Computed values

Crystal, Space group, Functional, Remark, Mean electron mass [electron masses]
KGaGe, P6_3/mmc, DFT-PBEsol, doubtful: the gap is so narrow that the bands may be inverted, 0.32
RbCu3OSe, P3m1, DFT-PBEsol, -, 0.47
Sr2MgCrO6, I4/m, DFT (r2SCAN), doubtful, 1.00
SrB2ZrS3O3, P1, hybrid DFT (HSE06), -, 1.77
Y2LuAlO6, R-3, DFT (r2SCAN), -, 0.58
In2PSb, P3m1, HISS, doubtful: the gap is so narrow that the bands may be inverted, 0.08
Cd2GeS4, I-42m, hybrid DFT (HSE06), -, 0.24
Si3Ge2Sn, I-4m2, rSCAN, -, 0.28
HgZn4STe4, I-4, DFT (r2SCAN), -, 0.10
YSbO4, Cmmm, hybrid DFT (HSE06), -, 0.33
Ga2Al3PAs4, R3m, TASK, -, 0.35
MgZnCdSnSe4, I-4, TASK, -, 0.61
YSbO3, R3m, DFT (LDA), -, 0.70
TiSi2C3, P3m1, LAK, doubtful, 0.73
Pb3Zn3Te5Se, Cm, r2SCAN+rVV10, doubtful, 0.27
SrCaMgPBi, Cmc2_1, hybrid DFT (HSE06), doubtful, 0.33
CdPb2SeTe2, I-4m2, LAK, doubtful, 0.47
NaAlSnO4, I-4, HSEsol, -, 0.45
Zn2SbBr, P-4m2, DFT-PBEsol, -, 0.12
Ge3S2Se, Cmcm, optB88-vdW, -, 0.18
Ba3La4O9, R3, DFT-PBEsol, -, 0.57
Cd3HgZn2Te6, P3m1, DFT-PBEsol, doubtful: the gap is so narrow that the bands may be inverted, 0.03
Ag4Zr2Se3S3, Cm, hybrid DFT (HSE06), -, 0.86
Y2VAsO8, I-4m2, mBEEF, -, 2.33